Simulation summary

When a sheet of NbGeTe4 is calculated with PBEsol, the density of states within about 0.4 eV of the Fermi level is 0.383 states/eV per atom. We ran r2SCAN on LaIrPtGa2 (No. 67) and found that its density of states within about 0.4 eV of the Fermi level is 0.478 states/eV per atom. We ran PBEsol on Sn substituting for Sb in NpSb (Fm-3m) (1 in 16) and found that its density of states within about 0.4 eV of the Fermi level is 3.539 states/eV per atom, its spin polarisation near the Fermi level is 93.86 %, its net spin moment of the cell is 62.37 μB and its largest spin moment on one atom is 3.598 μB. We ran PBEsol on Zr4NbZn3 (No. 123) and found that its density of states within about 0.4 eV of the Fermi level is 0.848 states/eV per atom.